{"formula": "Si0.5Ge0.5(100), with OH on each dimer's Si and H on its Ge, on alternate sides of the row", "case": "reaction O-H* + Ti(NMe2)4 → O-Ti(NMe2)3* + HNMe2 (first ligand exchange), 1.22 nm² cell", "xc": "ωB97M-V//r²SCAN+rVV10", "remark": "r2SCAN+rVV10 missed its lab check on barriers; one random arrangement of the alloy", "Ea from the adsorbed state [eV]": 0.10, "TS energy vs. separated reactants [eV]": -0.82, "backward barrier from the adsorbed products [eV]": 1.01, "effective energy barrier including the desorption step (largest climb from any state to any later state) [eV]": 0.29}